{"compound": "HfSiS", "space_group": "#129", "method": "r2SCAN", "average Bader volume of Hf [Å^3]": 12.6, "average Bader volume of Si [Å^3]": 17.0, "average Bader volume of S [Å^3]": 20.3}
{"compound": "C14H12Cl2OS", "space_group": "P1", "method": "r²SCAN+rVV10 shifted to the HSE06 gap", "refractive index at 589 nm in a direction 57° from the b axis": 1.77, "refractive index at 589 nm in a direction 41° from the b axis": 1.81, "refractive index at 589 nm at 19° to the c axis": 1.92}